{"formula": "clean w-ZnO(101̄0)", "case": "ligand transfer O* + SOBr2 → O-SOBr* + Br*, which hands Br to a top Zn atom (originally bonded to 3 O), 1.34 nm² surface cell", "xc": "rev-vdW-DF2//r2SCAN+rVV10", "remark": "not checked against measurements; other bonds change too", "ΔE from the separated reactants to the product [eV]": -2.69}
{"formula": "the reaction Ni(EtCp)2* + H* → Ni(EtCp)* + EtCpH* on Al-terminated Ni2Al3(10-11)", "case": "EtCpH: 1-ethylcyclopentadiene", "xc": "optB88-vdW//rev-vdW-DF2", "remark": "this method puts whole depositions too far uphill", "ΔEr (each adsorbed species calculated separately) [eV]": -2.92}